{"compound": "α-Al2O3", "space_group": "R-3c", "system": "C on O's site next to Mg on Al's site, charge 0, C1 symmetry, atom: the defect's C, with 1 O and 3 Al as neighbours", "method": "r²SCAN", "highest local vibrational mode (LVM) frequency with only this atom allowed to move [cm^-1]": 852, "Einstein wavenumber along the intermediate principal axis (all other atoms fixed) [cm^-1]": 588, "Einstein-oscillator wavenumber ν̃_E for one atom vibrating along its axis of smallest force constant in an otherwise rigid lattice [cm^-1]": 513}
{"compound": "gaseous SnMe3(NiPr2)", "system": "name: (diisopropylamido)trimethyltin", "method": "ωB97M-V without VV10//ωB97X-D3(BJ)", "remark": "not checked against measurements", "orientationally averaged static electronic polarizability [Å^3]": 23.7}
{"compound": "clean anatase TiO2(101)", "system": "C atom (bonded to 3 H and N; one of 4 alike) of intact adsorbed SiMe2(NMe2)2, adsorbate coverage of 0.86 per nm²", "method": "r2SCAN on r2SCAN+rVV10 geometries", "Bader charge on C in the ground state [e]": 0.23, "atoms-in-molecules (AIM) charge on C with the core vacancy present and its charge counted [e]": -0.82, "adsorbate's uptake of Bader electrons in response to core ionisation (overstates the charge transfer)": 0.13, "highest minus lowest initial-state C 1s core-level shift (CLS) among like atoms [eV]": 0.27}
{"compound": "3-atom Co cluster on β-Si3N4(0001) with 6.0 Si-H and 6.0 NH per nm²", "system": "lowest energy found, reactions with the surface allowed", "method": "r2SCAN+rVV10", "remark": "this method missed its lab check; it reacts with the surface, and a lower structure may well be missing", "average adatom–adatom binding energy per atom of the cluster, isolated-adatom reference (positive = attractive) [eV]": 1.16, "average binding energy per atom of the supported cluster, free-atom reference (positive = bound) [eV]": 2.94}
{"compound": "hexafluorobutadiene adsorbed on fluorinated bixbyite Y2O3(111), with 3.1 bridging F per nm²", "system": "coverage 0.52 per nm², reacted: split into C4F4 (on O and Y) and 2 × F (on Y), 2 C-F bonds opened", "method": "HSE06-D3//r2SCAN+rVV10", "remark": "not checked against measurements; other products may be lower", "reactive adsorption energy relative to the gas-phase molecule (negative = exothermic) [eV]": -3.40}
{"compound": "ditantalum nitride (Ta2N)", "space_group": "P-31m", "system": "Sc solute, Δμi ≤ 0 and vacancy E_f ≥ 0 as the only bounds on the rich limits, no limits from other compounds", "method": "r²SCAN", "remark": "this method missed its lab check", "equilibrium activation energy for diffusion by the Ta vacancy mechanism, relative to its most stable site (Ta-rich limit) [eV]": 6.30, "Q (V_Ta mechanism, equilibrium, N-rich, from the most stable site) [eV]": 4.76}
{"compound": "hydroxylated monoclinic HfO2(001), with 7.6 bridging OH per nm²", "system": "surface O atom (bonded to H and 2 Hf; donating an H bond to O; 0.2 Å below the adsorbate-free surface's top heavy atom) beside the adsorbed product of the step O-HfCl3* + H2O → O-HfCl2(OH)* + HCl (earlier: HfCl4 binds at O-H and loses Cl as HCl), coverage 0.95 per nm²", "method": "HSE06 ΔSCF on r2SCAN+rVV10 geometries", "remark": "its lab check passed, but had no case like this; the product may have lower forms", "O 1s core-level binding energy (CLBE, from the surface's pre-adsorption vacuum level, aligned to one measured peak) [eV]": 536.28, "O 1s BE shift from the substrate signal [eV]": 0.97}
{"compound": "MoN", "space_group": "Pnma", "system": "interstitial O, most stable site, O takes a site of N and pushes that atom out, O next to 6 Mo and 4 N, host N displaced off the lattice sites, O taken from O2 gas", "method": "r2SCAN+rVV10 on rescaled r2SCAN geometries", "remark": "not checked against measurements; the defect's cell may have distorted, which slightly raises its energy; the lowest interstitial has a host atom off its site, which may take a high barrier to reach; in the undisturbed crystal it would dissolve less, bind to vacancies much more strongly and perhaps move faster", "heat of solution without zero-point correction [eV]": 0.84, "solution energy including r2SCAN zero-point energy [eV]": 0.85}
{"compound": "amorphous In-Ga-Zn-O (In:Ga:Zn = 3:2:1)", "system": "O atom (bonded to 2 In and 1 Zn at 1.92 to 2.11 Å), no defects, quench #3", "method": "HSE06 on r2SCAN geometries", "remark": "such values missed their lab check; a learned potential made the glass", "¹⁷O quadrupolar coupling constant C_Q [MHz]": 3.87}
{"compound": "gallium phosphide (GaP)", "system": "vacancy–N complex (V_Ga–N_P), charge -1, spin 1, about C3v symmetry, nucleus: Ga with 4 P at 2.36 to 2.37 Å, 4.64 Å from the atom with the most spin, mean of 3 alike", "method": "PBEsol on HSE06 geometries", "local spin population from Voronoi analysis [electrons]": 0.000}
{"compound": "InN in the P63mc structure containing 8.9×10²⁰ silicon impurities per cubic centimeter on 2.78% of the indium lattice positions", "system": "neutral dopants on a regular lattice, r2SCAN cell of the dopant-free crystal, SOC off", "method": "r²SCAN", "remark": "the same calculation in HSE06 missed its lab check", "increase in the absorption threshold energy on adding the same number of electrons to the undoped host in jellium [eV]": 1.728, "optical effective mass of the undoped host with the same number of electrons added in a jellium background [m₀]": 0.427, "bare plasma frequency ωp of the dopant-free host with equally many electrons in jellium [eV]": 1.70}
{"compound": "H-terminated diamond(111), one H per top-layer C atom", "system": "etch step (*C)3CH + NF2(g) → (*C)3C• + NHF2(g) (NF2• taking H), computational cell spanning 0.88 nm² in the surface plane", "method": "HSE06-D3(BJ)//r2SCAN+rVV10 with a CCSD(T) cluster correction", "remark": "not checked against measurements; a state is metallic, and so sensitive to the k-mesh; its electronic state is in doubt", "reactant adsorption energy (negative if bound) [eV]": -0.10}